DFT results

Compound & Symmetry & Case & Theory & Remark & Result \\
\hline
monoclinic HfO2 & P21/c & interstitial O, net spin 1 μB at charge -1 and 0 μB at charge -2 & DD-r2SCAN & one charge is never the lowest (negative U); such barriers missed their lab check, and real ones can be far lower & classical electron-capture energy barrier from the crossing of the configuration-coordinate curves, initial charge -1 0.49 eV; nonradiative electron capture barrier in the Marcus approximation, charge state -1 before capture 0.67 eV \\
a-SiO2 slab with 4.1 surface OH per nm² & - & reaction [C4H7O2]* + HfCl4 → Cl* + [C4H7O2]HfCl3 at a full inhibitor layer of butanoic acid (bound by nPrCOOH + OH* → C4H7O2* + H2O; 3.4 per nm²), 1.45 nm² cell & r2SCAN+rVV10 & an unconfirmed saddle; one patch of a glass that a learned potential made; the slab has a lower form & Bader partial charge on the reacting Si atom in the transition-state structure 3.28 e; Bader partial charge on the reacting O atom in the transition-state structure -1.31 e; Bader partial charge on the reacting Hf atom in the transition-state structure 2.57 e; Bader partial charge on the reacting Cl atom in the transition-state structure -0.76 e \\
C2H2* dissociation to 2 CH* on the Si/Ti termination of Ti5Si3(0001) & - & - & RPBE//rev-vdW-DF2 & its magnetic state may differ from rev-vdW-DF2's; the program warned about an electronic state; the saddle has no imaginary mode on a rigid slab; the barrier may be too low, as DFT didn't follow the whole path & activation energy from the adsorbed reactant 1.82 eV \\
ZB gallium arsenide & - & arsenic–gallium divacancy (VAs–VGa), charge -1, spin 1/2, about Cs symmetry, nucleus: Ga with 3 As at 2.40 to 2.41 Å, 4.24 Å from the atom with the most spin, mean of 2 alike & HSE06 & this charge is never the stable one; the isotropic part lacks core polarization & Fermi contact term for ⁶⁹Ga 20.6 MHz; axial hyperfine coupling constant b of ⁶⁹Ga (with A∥ = a + 2b) 13.0 MHz \\
niobium & Im-3m, no. 229 & suspended (111)-oriented film, 1.15 nm in thickness,, 12 atomic layers, 300 K, current along [10-1] & RPBE on rescaled r2SCAN geometries & not checked against measurements; functionals differ widely on its moments & ballistic conductance per unit width G/W 7.15 G₀/nm; specific ballistic conductance Gb/A 0.479 ×10¹⁵ S/m²; area-normalized ballistic conductance relative to bulk 0.261; ratio of electrical conductivity to that of the bulk for a common constant relaxation time 0.0967 \\
a single Co adatom on two layers of pseudomorphic Co on Cu(100) & - & - & transition-state theory on RPBE with PBEsol's prefactor & not checked against measurements; the added element's arrangement is assumed; the prefactor is assumed, and may be tenfold off & adatom-surface atom exchange rate per path at 25 °C 0.14 s⁻¹; adatom-surface atom exchange rate per path at 100 °C 68 s⁻¹; adatom-surface atom exchange rate per path at 250 °C 81000 s⁻¹; adatom-surface atom exchange rate per path at 400 °C 4.1e+06 s⁻¹ \\
the aqueous oxidation of the Si-Si bond of Si(OSiH3)(SiH3)2-SiH3 (a cluster model of silicon under its native oxide) by HO2⁻ & - & 3 further explicit waters, etchant at 1 mol/L, multistep oxidation & ωB97M-V/SMD//B3LYP-D4 & this method missed its lab check & electronic energy change from the isolated reactants to the product complex -585.8 kJ/mol \\
wurtzite Ga0.75Sc0.25N with compensating vacancies on 2.08% of the cation sites and compensating vacancies on 2.08% of the N sites & - & stress-free, one quasi-random Ga35Sc12N47 cell & HSE06 & not checked against measurements & electromechanical coupling factor kt² 6.1 % \\
Se on S's site in free-standing monolayer 1T-SnS2 & - & - & HSE06 & the defect holds the carrier little better than the perfect sheet does; a charge is only barely stable; such values missed their lab check & (0/+2) level relative to the valence band maximum 0.16 eV; (0/+2) level's depth below the conduction band minimum 2.36 eV; (+2/0) charge transition level relative to the vacuum level -7.28 eV \\
Ca-doped rock-salt MgO (4 Ca replacing Mg in 16 formula units) & - & one quasi-random cell, stress-free, space group P1 & HSE06 on r2SCAN+rVV10 geometries & not checked against measurements & calculated bandgap energy 6.02 eV \\
OH- and H-passivated Si(100)-2×1 (one of each per dimer, OH lining one side of the row and H the other) & - & C atom (in C2H6N; bonded to 3 H and N; one of 2 alike) of reacted Sn(NMe2)4 (split into C6H19N3Sn (with H from the slab, on Si) and C2H6N (on Si)), coverage 0.85 per nm² & r2SCAN+rVV10 & other products may be lower & shortest C–H bond length 1.09 Å; largest bonded C–H distance 1.10 Å; d(C–N) 1.46 Å; height above the topmost non-hydrogen atom of the adsorbate-free surface 0.7 Å \\
coherently strained Ti on Mo(100) & - & 2 monolayers & r2SCAN+rVV10 & the slab's magnetism may be an artefact & work function Φ 3.27 eV; shortest distance between the first layer and substrate Mo atoms 2.74 Å; Bader atomic charge averaged over the first layer 0.73 e; absolute value of the Hirshfeld-projected spin moment per atom, top layer 0.06 μB; top-layer d-band centroid relative to the Fermi energy 1.16 eV \\
rhodium thermal ALD on Rh(211), metal precursor [RhCl(CO)2]2, co-reactant O3 & - & doses: 10 Pa for 2 s then 100 Pa for 10 s, with 5 s purges & a mean-field microkinetic model on r2SCAN+rVV10//rev-vdW-DF2 (worse than guessing on published processes) & this model missed its lab check; every site acts as a step edge in the model; the model has no sink for the precursor's carbon, so any that stays limits growth; saturation is unsure, as dense layers rebuild the surface; the slab's lower magnetic state isn't used; no growth of Rh, with solid RhO2 favoured; that may be false, as this functional puts deposition too far uphill & net Rh atom uptake per ALD cycle at 100 °C 0.00 atoms/nm² \\
unsupported w-AlN(10-10) film (P6_3mc, 2 cation layers) & - & bare & HSE06 on r2SCAN+rVV10 geometries & not checked against measurements; it may have no barrier to the lower form; only metastable; the k-mesh can miss a band edge & two-surface average ionization energy (IE) 6.40 eV; average electron affinity (EA) of the top and bottom surfaces 2.62 eV; calculated bandgap energy (counting any surface states) 3.77 eV \\
gas-phase dissociative electron attachment e⁻ + SiH3Et → SiH2Et + H⁻ & - & - & B2GP-PLYP-D3(BJ)//ωB97X-D3(BJ) & not checked against measurements & thermodynamic threshold energy at 0 K 3.34 eV \\
neutral Sb atom interacting with a neutral Au atom in vacuum & - & lowest electronic state found, spin-unrestricted & scalar-relativistic r2SCAN & - & ⟨S²⟩ at 0.4 Å 2.01; ⟨S²⟩ at 0.45 Å 0.00; ⟨S²⟩ at 0.5 Å 0.00; ⟨S²⟩ at 0.6 Å 2.03; ⟨S²⟩ at 0.7 Å 0.00; ⟨S²⟩ at 0.8 Å 0.00 \\
clean c-TaN(100) with a distorted structure & - & C atom (bonded to 3 H and C) of intact adsorbed EtOH, coverage 0.65 per nm² & RPBE ΔSCF on r2SCAN+rVV10 geometries & not checked against measurements; the thin slab distorts; the surface is metastable, as it has a lower form; the slab is probably too thin, so it may be 0.4 eV off; the hole is probably overscreened in this small cell & core-level C 1s binding-energy shift (relative to C bonded to 3 H and C in gaseous EtOH, after adding the adsorbate-free surface's work function) -1.18 eV \\
monoclinic zirconia & - & tantalum-vacancy pair (TaZr–VZr), in the lowest form on its migration path & HSE06 & a rival form or path lies close; not checked against measurements & minimum principal component of the elastic dipole tensor, charge state -3, Fermi level at the valence band maximum (positive for expansion) -5.4 eV; second-largest principal value of the elastic dipole tensor Pij at q = -3 with the Fermi level at the valence band edge (positive sign for expansion) 1.0 eV; largest principal value of the elastic dipole tensor in charge state -3 with the Fermi level at the VBM (positive for lattice expansion) 12.0 eV \\
the aqueous oxidation of the Si-Si bond of Si(OH)-Si at a corner of a ten-atom cage cut from silicon and capped with H, as on a (111) face (a cluster model of silicon) by HO2⁻ & - & 3 further explicit waters, etchant at 1 mol/L, multistep oxidation & ωB97M-V/SMD//B3LYP-D4 & this method missed its lab check & electronic energy of the reactant complex relative to the isolated reactants -71.7 kJ/mol; TS1 electronic energy relative to the free reactants (Si-O bond forms) -37.8 kJ/mol; ΔEel(separated reactants → intermediate adduct) -65.4 kJ/mol; electronic energy of the second transition state relative to the separated reactants (Si-O forms, Si-Si breaks, O-O breaks and H transfer) -45.4 kJ/mol; electronic energy change from the isolated reactants to the product complex -573.7 kJ/mol \\
dissociation of SiICH3* into SiCH3* and I* on Si-terminated hexagonal MoSi2(10-11) & - & - & optB88-vdW//rev-vdW-DF2 & not checked against measurements; the surface itself rearranges & reaction energy with each species adsorbed separately -0.49 eV \\
gas-phase dissociation IrCp(C2Me2)⁺ → Ir(C2Me2) + Cp⁺ & - & C2Me2: 2-butyne & ωB97M-V//ωB97X-D3(BJ) & not checked against measurements & dissociation energy D_0 6.07 eV \\
amorphous indium gallium zinc oxide with an atomic ratio of In:Ga:Zn = 1:3:2 & - & O atom (bonded to 2 Ga and 1 Zn; 3.63 Å from the defect) at an O vacancy (charge 0; the missing O was bonded to 1 In and 2 Ga; nearest metals Ga at 1.5 Å, Ga at 1.6 Å, In at 2.7 Å, Zn at 3.3 Å and In at 3.5 Å) & LAK on r2SCAN geometries & such values missed their lab check; a learned potential made the glass & NQCC C_Q for ¹⁷O 5.01 MHz \\
gas-phase reaction SeH(NEtMe) → SeH + NEtMe & - & - & PBE0-D3(BJ) & not checked against measurements & DH_298 (bond dissociation enthalpy) 194.0 kJ/mol; reaction entropy ΔSr (298 K, 1 bar) 165 J/(mol K) \\
gas-phase dissociation Ru(allyl)I⁻ → Ru(allyl) + I⁻ & - & - & ωB97M-V//ωB97X-D3(BJ) & not checked against measurements & dissociation energy D_0 1.88 eV \\